Relaxed structures from a DFT study of B on C's site next to Mg on Si's site in SiC (P63mc)

They can include metastable forms and reference structures, such as a clean host or a free molecule. Learned potentials proposed many of the starting structures, and made any amorphous part.

A periodic cell (BC199MgSi199, charge -3), relaxed in r2SCAN:
400
Lattice="15.3893 0 0 -7.6947 13.3275 0 0 0 20.1545" pbc="T T T"
Si 0 0.001 -0.002
Si -1.539 2.667 0
Si 1.538 2.667 0
Si -3.077 5.332 0.002
Si 0 5.332 0
Si 3.076 5.332 0.002
Si -4.616 7.996 0
Si -1.539 7.996 0
Si 1.538 7.996 0
Si 4.615 7.996 0
Si -6.155 10.662 -0.002
Si -3.077 10.661 0
Si 0 10.661 0.002
Si 3.076 10.661 0
Si 6.155 10.662 -0.002
C 0 0 1.887
C 3.076 -0.001 1.885
C 6.155 0 1.886
C 9.233 0 1.886
C 12.313 -0.001 1.885
C -1.538 2.666 1.888
C 1.537 2.666 1.888
C 4.616 2.666 1.886
C 7.694 2.666 1.885
C 10.772 2.666 1.886
C -3.077 5.332 1.89
C 0 5.331 1.89
C 3.076 5.332 1.89
C 6.155 5.331 1.886
C 9.233 5.331 1.886
C -4.616 7.998 1.888
C -1.539 7.997 1.89
C 1.538 7.997 1.89
C 4.616 7.998 1.888
C 7.694 7.998 1.885
C -6.156 10.662 1.887
C -3.079 10.661 1.888
C 0 10.661 1.89
C 3.078 10.661 1.888
C 6.156 10.662 1.887
Si 0 1.777 2.521
Si 3.077 1.777 2.518
Si 6.158 1.778 2.523
Si 9.231 1.778 2.523
Si 12.311 1.777 2.518
Si -1.54 4.442 2.523
Si 1.539 4.442 2.523
Si 4.617 4.442 2.521
Si 7.694 4.44 2.523
Si 10.772 4.442 2.521
Si -3.079 7.108 2.523
Si 0 7.108 2.523
Si 3.078 7.108 2.523
Si 6.156 7.109 2.518
Si 9.233 7.109 2.518
Si -4.617 9.774 2.521
Si -1.539 9.774 2.523
Si 1.539 9.774 2.523
Si 4.617 9.774 2.521
Si 7.694 9.774 2.52
Si -6.156 12.439 2.52
Si -3.079 12.439 2.518
Si 0 12.44 2.521
Si 3.078 12.439 2.518
Si 6.155 12.439 2.52
C 0 1.776 4.413
C 3.074 1.775 4.406
C 6.156 1.778 4.411
C 9.232 1.778 4.411
C 12.315 1.775 4.406
C -1.539 4.442 4.415
C 1.539 4.442 4.415
C 4.616 4.443 4.411
C 7.694 4.442 4.411
C 10.772 4.443 4.411
C -3.078 7.108 4.415
C 0 7.108 4.416
C 3.078 7.108 4.415
C 6.156 7.113 4.406
C 9.233 7.113 4.406
C -4.618 9.774 4.413
C -1.539 9.774 4.415
C 1.539 9.774 4.415
C 4.617 9.774 4.413
C 7.694 9.775 4.413
C -6.157 12.439 4.413
C -3.082 12.437 4.406
C 0 12.439 4.411
C 3.082 12.437 4.406
C 6.157 12.439 4.413
Si 0 0 5.041
Si 3.078 0 5.041
Si 6.151 0.001 5.039
Si 9.238 0.001 5.039
Si 12.311 0 5.041
Si 1.54 2.663 5.042
Si 4.615 2.661 5.039
Si 10.774 2.661 5.039
Si 13.849 2.663 5.042
Si 0 5.33 5.044
Si 3.081 5.329 5.045
Si 6.159 5.335 5.039
Si 9.23 5.335 5.039
Si 12.307 5.329 5.045
Si -1.54 7.997 5.044
Si 1.54 7.997 5.044
Si 4.619 7.997 5.042
Si 7.694 7.997 5.041
Si 10.77 7.997 5.042
Si -6.156 10.662 5.041
Si -3.08 10.664 5.042
Si 0 10.667 5.045
Si 3.079 10.664 5.042
Si 6.156 10.662 5.041
Si 7.694 2.666 5.066
C 0 -0.001 6.927
C -1.537 2.664 6.924
C 1.536 2.664 6.924
C 4.605 2.658 6.905
C 7.694 2.666 6.944
C 10.784 2.658 6.905
C 0 5.331 6.928
C 3.079 5.33 6.929
C 6.156 5.345 6.905
C 9.232 5.345 6.905
C 12.31 5.33 6.929
C -4.617 7.999 6.924
C -1.54 7.997 6.928
C 1.539 7.997 6.928
C 4.617 7.999 6.924
C 7.694 8 6.925
C -6.157 10.663 6.927
C -3.081 10.661 6.924
C 0 10.664 6.929
C 3.08 10.661 6.924
C 6.156 10.663 6.927
C -4.62 13.326 6.925
C -1.552 13.322 6.905
C 1.551 13.322 6.905
C 4.62 13.326 6.925
Si 1.54 0.889 7.561
Si 4.622 0.892 7.559
Si 7.694 0.859 7.575
Si 10.767 0.892 7.559
Si 13.849 0.889 7.561
Si 3.081 3.549 7.568
Si 12.307 3.549 7.568
Si 0 3.551 7.561
Si 6.13 3.569 7.575
Si 9.259 3.569 7.575
Si -1.542 6.218 7.563
Si 1.542 6.218 7.563
Si 4.623 6.219 7.568
Si 7.694 6.213 7.559
Si 10.766 6.219 7.568
Si -3.081 8.887 7.561
Si 0 8.889 7.563
Si 3.08 8.887 7.561
Si 6.156 8.884 7.561
Si 9.232 8.884 7.561
Si -4.617 11.552 7.561
Si -1.542 11.557 7.568
Si 1.542 11.557 7.568
Si 4.616 11.552 7.561
Si 7.694 11.551 7.56
C 7.694 0.673 9.37
C 4.616 0.889 9.45
C 10.772 0.889 9.45
C 5.968 3.662 9.37
C 9.42 3.662 9.37
C 7.694 6.22 9.45
C 1.536 0.886 9.455
C 13.853 0.886 9.455
C 0 3.554 9.453
C 3.037 3.55 9.456
C 12.352 3.55 9.456
C -1.536 6.221 9.454
C 1.536 6.221 9.454
C 4.6 6.257 9.456
C 10.789 6.257 9.456
C -3.079 8.885 9.453
C 0 8.882 9.454
C 3.078 8.885 9.453
C 6.156 8.889 9.455
C 9.233 8.889 9.455
C -4.621 11.549 9.455
C -1.563 11.518 9.456
C 1.562 11.518 9.456
C 4.62 11.549 9.455
C 7.694 11.551 9.455
Mg 7.694 2.666 10.015
Si 0 0 10.078
Si 3.088 0.006 10.076
Si 12.301 0.006 10.076
Si -1.53 2.667 10.078
Si 1.529 2.667 10.078
Si 4.614 2.689 10.067
Si 10.774 2.689 10.067
Si 0 5.33 10.075
Si 3.081 5.329 10.073
Si 6.134 5.321 10.067
Si 9.254 5.321 10.067
Si 12.308 5.329 10.073
Si -4.611 8.004 10.078
Si -1.54 7.997 10.075
Si 1.539 7.997 10.075
Si 4.61 8.004 10.078
Si 7.694 7.985 10.076
Si -6.156 10.662 10.078
Si -3.082 10.653 10.078
Si 0 10.666 10.073
Si 3.081 10.653 10.078
Si 6.155 10.662 10.078
Si -1.52 13.314 10.067
Si 1.52 13.314 10.067
C 0 -0.001 11.969
C -1.526 2.663 11.97
C 1.525 2.663 11.97
C 4.576 2.664 11.966
C 10.813 2.664 11.966
C -3.076 5.332 11.967
C 0 5.331 11.967
C 3.076 5.332 11.967
C 6.136 5.367 11.966
C 9.252 5.367 11.966
C -4.613 8.009 11.97
C -1.539 7.997 11.967
C 1.539 7.997 11.967
C 4.612 8.009 11.97
C 7.694 8.002 11.969
C -6.157 10.663 11.969
C -3.087 10.652 11.97
C 0 10.66 11.967
C 3.086 10.652 11.97
C 6.157 10.663 11.969
C -4.622 13.325 11.969
C -1.561 13.293 11.966
C 1.56 13.293 11.966
C 4.621 13.325 11.969
B 7.694 2.666 12.145
Si 0 1.778 12.598
Si 3.072 1.783 12.591
Si 6.139 1.768 12.597
Si 9.25 1.768 12.597
Si 12.316 1.783 12.591
Si -1.542 4.441 12.591
Si 1.541 4.441 12.591
Si 4.63 4.435 12.589
Si 10.759 4.435 12.589
Si 7.694 4.462 12.597
Si -3.081 7.107 12.591
Si 0 7.108 12.591
Si 3.08 7.107 12.591
Si 6.148 7.11 12.591
Si 9.241 7.11 12.591
Si -4.616 9.773 12.598
Si -1.539 9.777 12.591
Si 1.539 9.777 12.591
Si 4.616 9.773 12.598
Si 7.694 9.772 12.594
Si -6.155 12.44 12.594
Si -3.076 12.432 12.591
Si 3.075 12.432 12.591
Si 6.154 12.44 12.594
Si 0 12.455 12.589
C 0 1.776 14.497
C 3.066 1.775 14.495
C 6.109 1.75 14.53
C 9.28 1.75 14.53
C 12.323 1.775 14.495
C -1.539 4.443 14.493
C 1.539 4.443 14.493
C 4.621 4.44 14.499
C 10.768 4.44 14.499
C 7.694 4.497 14.53
C -3.078 7.108 14.493
C 0 7.108 14.492
C 3.078 7.108 14.493
C 6.151 7.119 14.495
C 9.237 7.119 14.495
C -4.618 9.774 14.497
C -1.539 9.774 14.493
C 1.539 9.774 14.493
C 4.617 9.774 14.497
C 7.694 9.776 14.494
C -6.158 12.438 14.494
C -3.086 12.43 14.495
C 0 12.444 14.499
C 3.085 12.43 14.495
C 6.157 12.438 14.494
Si 7.694 2.666 15.021
Si 0 0 15.112
Si 3.079 0.001 15.11
Si 6.145 0.002 15.121
Si 9.244 0.002 15.121
Si 12.31 0.001 15.11
Si -1.54 2.664 15.113
Si 1.539 2.664 15.113
Si 4.613 2.655 15.121
Si 10.776 2.655 15.121
Si 0 5.33 15.11
Si 3.085 5.327 15.11
Si 6.162 5.34 15.121
Si 9.226 5.34 15.121
Si 12.303 5.327 15.11
Si -4.619 7.997 15.113
Si -1.54 7.997 15.11
Si 1.54 7.997 15.11
Si 4.618 7.997 15.113
Si 7.694 7.995 15.11
Si -6.157 10.663 15.112
Si -3.079 10.663 15.113
Si 0 10.671 15.11
Si 3.079 10.663 15.113
Si 6.156 10.663 15.112
C 0 0 17.006
C 3.077 0 17.006
C 12.311 0 17.006
C -1.538 2.667 17.008
C 1.538 2.667 17.008
C 4.609 2.67 17.017
C 7.694 2.666 16.979
C 10.78 2.67 17.017
C -3.076 5.333 17.007
C 0 5.332 17.005
C 3.075 5.333 17.007
C 6.148 5.336 17.017
C 9.241 5.336 17.017
C -4.615 7.997 17.008
C -1.539 7.996 17.005
C 1.538 7.996 17.005
C 4.614 7.997 17.008
C 7.694 7.997 17.006
C -6.156 10.662 17.006
C -3.077 10.66 17.008
C 0 10.66 17.007
C 3.077 10.66 17.008
C 6.155 10.662 17.006
C -1.539 13.319 17.017
C 1.539 13.319 17.017
Si 1.54 0.89 17.632
Si 4.62 0.891 17.632
Si 7.694 0.897 17.622
Si 10.769 0.891 17.632
Si 13.849 0.89 17.632
Si 0 3.554 17.634
Si 3.079 3.556 17.638
Si 6.162 3.55 17.622
Si 9.227 3.55 17.622
Si 12.31 3.556 17.638
Si -1.54 6.219 17.632
Si 1.539 6.219 17.632
Si 4.615 6.218 17.638
Si 7.694 6.216 17.632
Si 10.773 6.218 17.638
Si -3.078 8.885 17.634
Si 0 8.886 17.632
Si 3.077 8.885 17.634
Si 6.155 8.884 17.632
Si 9.234 8.884 17.632
Si -4.616 11.551 17.632
Si -1.537 11.551 17.638
Si 1.536 11.551 17.638
Si 4.615 11.551 17.632
Si 7.694 11.551 17.633
C 1.538 0.889 19.531
C 4.616 0.888 19.532
C 7.694 0.89 19.528
C 10.773 0.888 19.532
C 13.85 0.889 19.531
C 0 3.556 19.532
C 3.075 3.556 19.536
C 6.156 3.554 19.528
C 9.232 3.554 19.528
C 12.314 3.556 19.536
C -1.538 6.22 19.532
C 1.538 6.22 19.532
C 4.613 6.221 19.536
C 7.694 6.221 19.532
C 10.775 6.221 19.536
C -3.077 8.885 19.532
C 0 8.884 19.532
C 3.076 8.885 19.532
C 6.155 8.885 19.531
C 9.234 8.885 19.531
C -1.539 11.548 19.536
C 1.538 11.548 19.536
C -4.617 11.55 19.531
C 4.616 11.55 19.531
C 7.694 11.551 19.531
Si 3.079 0.001 20.152
Si 6.157 0.001 20.152
Si 9.231 0.001 20.152
Si 12.31 0.001 20.152
Si 4.618 2.667 20.152
Si 7.694 2.666 20.151
Si 10.77 2.667 20.152
Si 6.156 5.329 20.152
Si 9.233 5.329 20.152
Si 7.694 7.996 20.152
